Simulation summary

At the DFT (r2SCAN) level, scandium monotelluride (No. 194) shows a max. phonon frequency of 220 cm^-1, a DOS-weighted average phonon frequency ωav of 140 cm^-1, a Debye temperature from the mean phonon frequency of 269 K, a maximum phonon gap width Δω_max of 7 cm^-1, a zero-point energy of 26.1 meV/atom and a constant-volume specific heat (Cv, 298 K) of 0.277 J g⁻¹ K⁻¹.
According to DFT (r2SCAN), MgZn2-type LuRe2 has a max. phonon frequency of 233 cm^-1, a DOS-weighted average phonon frequency ωav of 130 cm^-1, a Debye temperature from the mean phonon frequency of 250 K, a maximum phonon gap width Δω_max of 0 cm^-1, a zero-point energy of 24.2 meV/atom and a constant-volume specific heat (Cv, 298 K) of 0.132 J g⁻¹ K⁻¹.
According to r2SCAN+U+rVV10, Cs3FeBr5 (I4/mcm) has a max. phonon frequency of 259 cm^-1, an ωLO,max at Γ of 258 cm^-1, a DOS-weighted average phonon frequency ωav of 83 cm^-1, a Debye temperature from the mean phonon frequency of 159 K, a maximum phonon gap width Δω_max of 71 cm^-1 and a zero-point energy of 15.4 meV/atom.
According to DFT (r2SCAN), Sc3Cu4Si4 (scandium copper silicide) (No. 71) has a max. phonon frequency of 415 cm^-1, a DOS-weighted average phonon frequency ωav of 229 cm^-1, a Debye temperature from the mean phonon frequency of 439 K, a maximum phonon gap width Δω_max of 27 cm^-1, a zero-point energy of 42.6 meV/atom and a constant-volume specific heat (Cv, 298 K) of 0.489 J g⁻¹ K⁻¹.
At the DFT (r2SCAN) level, CuZn(SO4)2 (No. 14) shows a max. phonon frequency of 1256 cm^-1, an ωLO,max at Γ of 1255 cm^-1, a DOS-weighted average phonon frequency ωav of 492 cm^-1, a Debye temperature from the mean phonon frequency of 944 K, a maximum phonon gap width Δω_max of 239 cm^-1 and a zero-point energy of 91.5 meV/atom.
According to DFT (r2SCAN), AuV2S4 (gold vanadium sulfide) (No. 44) (remark: may be too low, without LO-TO splitting) has a max. phonon frequency of 486 cm^-1.
At the DFT (r2SCAN) level, Y2ZnO4 (yttrium zinc oxide) (No. 12) shows a max. phonon frequency of 753 cm^-1, an ωLO,max at Γ of 753 cm^-1, a DOS-weighted average phonon frequency ωav of 314 cm^-1, a Debye temperature from the mean phonon frequency of 603 K, a maximum phonon gap width Δω_max of 10 cm^-1 and a zero-point energy of 58.4 meV/atom.
According to r2SCAN+rVV10, lanthanum oxynitrate (No. 54) has a max. phonon frequency of 1635 cm^-1, an ωLO,max at Γ of 1635 cm^-1, a DOS-weighted average phonon frequency ωav of 478 cm^-1, a Debye temperature from the mean phonon frequency of 918 K, a maximum phonon gap width Δω_max of 247 cm^-1 and a zero-point energy of 89.0 meV/atom.
According to r2SCAN+rVV10, gold(II) sulfate (No. 2) has a max. phonon frequency of 1302 cm^-1, an ωLO,max at Γ of 1298 cm^-1, a DOS-weighted average phonon frequency ωav of 471 cm^-1, a Debye temperature from the mean phonon frequency of 903 K, a maximum phonon gap width Δω_max of 187 cm^-1 and a zero-point energy of 87.5 meV/atom.
According to DFT (r2SCAN), SrGe2F6 (No. 15) has a max. phonon frequency of 566 cm^-1, an ωLO,max at Γ of 565 cm^-1, a DOS-weighted average phonon frequency ωav of 225 cm^-1, a Debye temperature from the mean phonon frequency of 432 K, a maximum phonon gap width Δω_max of 26 cm^-1 and a zero-point energy of 41.9 meV/atom.
According to DFT (r2SCAN), Ca2SnIrO6 (calcium tin iridium oxide) (No. 14) has a max. phonon frequency of 711 cm^-1, a DOS-weighted average phonon frequency ωav of 336 cm^-1, a Debye temperature from the mean phonon frequency of 645 K, a maximum phonon gap width Δω_max of 39 cm^-1, a zero-point energy of 62.5 meV/atom and a constant-volume specific heat (Cv, 298 K) of 0.403 J g⁻¹ K⁻¹.
At the DFT (r2SCAN) level, FeTa3S6 (iron tantalum sulfide) (No. 182) shows a max. phonon frequency of 395 cm^-1, a DOS-weighted average phonon frequency ωav of 246 cm^-1, a Debye temperature from the mean phonon frequency of 472 K, a maximum phonon gap width Δω_max of 86 cm^-1, a zero-point energy of 45.8 meV/atom and a constant-volume specific heat (Cv, 298 K) of 0.276 J g⁻¹ K⁻¹.
According to DFT (r2SCAN), Ag4MnSe4 (silver manganese selenide) (No. 121) (remark: has imaginary modes; may be too low, without LO-TO splitting) has a max. phonon frequency of 298 cm^-1.
According to DFT (r2SCAN), the Ta-Pt compound TaPt2 (No. 63) has a max. phonon frequency of 191 cm^-1, a DOS-weighted average phonon frequency ωav of 115 cm^-1, a Debye temperature from the mean phonon frequency of 221 K, a maximum phonon gap width Δω_max of 0 cm^-1, a zero-point energy of 21.4 meV/atom and a constant-volume specific heat (Cv, 298 K) of 0.127 J g⁻¹ K⁻¹.
According to DFT (r2SCAN), YAl2N3 (yttrium aluminum nitride) (No. 36) has a max. phonon frequency of 843 cm^-1, an ωLO,max at Γ of 843 cm^-1, a DOS-weighted average phonon frequency ωav of 450 cm^-1, a Debye temperature from the mean phonon frequency of 863 K, a maximum phonon gap width Δω_max of 0 cm^-1 and a zero-point energy of 83.7 meV/atom.
At the DFT (r2SCAN) level, Ga2O(PO4) (P-1) shows a max. phonon frequency of 1207 cm^-1, an ωLO,max at Γ of 1207 cm^-1, a DOS-weighted average phonon frequency ωav of 461 cm^-1, a Debye temperature from the mean phonon frequency of 884 K, a maximum phonon gap width Δω_max of 141 cm^-1 and a zero-point energy of 85.7 meV/atom.
At the r2SCAN+U level, Rb2V4O9 (rubidium vanadium oxide) (No. 84) shows a max. phonon frequency of 1026 cm^-1.
According to r2SCAN+rVV10, Ag2HgSnSe3S (Cm) (remark: has imaginary modes; may be too low, without LO-TO splitting) has a max. phonon frequency of 329 cm^-1.
At the r2SCAN+U level, Mg2Co3O8 (magnesium cobalt oxide) (No. 186) shows a max. phonon frequency of 758 cm^-1, a DOS-weighted average phonon frequency ωav of 446 cm^-1, a Debye temperature from the mean phonon frequency of 856 K, a maximum phonon gap width Δω_max of 0 cm^-1, a zero-point energy of 83.0 meV/atom and a constant-volume specific heat (Cv, 298 K) of 0.624 J g⁻¹ K⁻¹.
At the DFT (r2SCAN) level, Cu2BeSiS4 (No. 121) shows a max. phonon frequency of 607 cm^-1, an ωLO,max at Γ of 605 cm^-1, a DOS-weighted average phonon frequency ωav of 280 cm^-1, a Debye temperature from the mean phonon frequency of 537 K, a maximum phonon gap width Δω_max of 59 cm^-1 and a zero-point energy of 52.1 meV/atom.
According to r2SCAN+rVV10, C12H8FeMoN2O4 (No. 11) has a max. phonon frequency of 3188 cm^-1, a DOS-weighted average phonon frequency ωav of 975 cm^-1, a Debye temperature from the mean phonon frequency of 1870 K, a maximum phonon gap width Δω_max of 1507 cm^-1, a zero-point energy of 181.3 meV/atom and a constant-volume specific heat (Cv, 298 K) of 0.753 J g⁻¹ K⁻¹.
At the DFT (r2SCAN) level, SrHfF6 (P21/c) shows a max. phonon frequency of 618 cm^-1, a DOS-weighted average phonon frequency ωav of 255 cm^-1, a Debye temperature from the mean phonon frequency of 488 K, a maximum phonon gap width Δω_max of 14 cm^-1, a zero-point energy of 47.3 meV/atom and a constant-volume specific heat (Cv, 298 K) of 0.449 J g⁻¹ K⁻¹.
At the DFT (r2SCAN) level, Si(SeO3)2 (No. 14) shows a max. phonon frequency of 892 cm^-1, a DOS-weighted average phonon frequency ωav of 450 cm^-1, a Debye temperature from the mean phonon frequency of 862 K, a maximum phonon gap width Δω_max of 27 cm^-1, a zero-point energy of 83.6 meV/atom and a constant-volume specific heat (Cv, 298 K) of 0.537 J g⁻¹ K⁻¹.
At the DFT (r2SCAN) level, ordered Mg0.5Cd0.5S (No. 160) shows a max. phonon frequency of 395 cm^-1, an ωLO,max at Γ of 395 cm^-1, a DOS-weighted average phonon frequency ωav of 210 cm^-1, a Debye temperature from the mean phonon frequency of 403 K, a maximum phonon gap width Δω_max of 11 cm^-1 and a zero-point energy of 39.1 meV/atom.